DFT results

Task: estimate the DFT-LDA result for Tl2HSBr [P4mm].
Answer: hole mass (harmonic mean over directions) 0.234 m_e

Q: What does r2SCAN meta-GGA give for V₂GaCrO₈ [C2/m] (remark: doubtful)?
A: The hole mass (harmonic mean over directions) is 3.873 m_e.

Task: estimate the r2SCAN meta-GGA result for K₄SiGeSb₄ [I222].
Answer: hole mass (harmonic mean over directions) 0.812 m_e

Q: What does TASK give for AlCdAgS₃ [Cm] (remark: doubtful)?
A: The hole mass (harmonic mean over directions) is 1.298 m_e.

Task: estimate the AM05 result for Au2TiF6 [P-31m].
Answer: hole mass (harmonic mean over directions) 3.431 m_e

Task: estimate the DFT-LDA result for MgAg2SiS4 [I-4].
Answer: hole mass (harmonic mean over directions) 1.081 m_e

Task: estimate the DFT (PBEsol) result for AlScCu₂S₄ [I4̄2m] (remark: doubtful).
Answer: hole mass (harmonic mean over directions) 1.232 m_e

Task: estimate the r2SCAN meta-GGA result for Sr2SeS5 [P1].
Answer: hole mass (harmonic mean over directions) 0.798 m_e, highest zone-centre vibration of the computed cell 476.6 cm⁻¹ and energy of mixing from SrSe3 and SrS3 in the Pc structure -1.362 meV/atom

Q: What does HSE06 hybrid DFT give for Sn₃Si₅GeC₃ [Cm] (remark: doubtful: the gap is so narrow that the bands may be inverted)?
A: The hole mass (harmonic mean over directions) is 0.196 m_e.

Q: What does r2SCAN meta-GGA give for HgPbSTe [Cm]?
A: The hole mass (harmonic mean over directions) is 0.826 m_e.

Task: estimate the r2SCAN meta-GGA result for GaInBAs₃ [Cm].
Answer: hole mass (harmonic mean over directions) 0.107 m_e

Q: What does r²SCAN+D3(BJ)-ATM give for Al₂ScF₉ [P3̄m1] (remark: doubtful)?
A: The hole mass (harmonic mean over directions) is 2.757 m_e.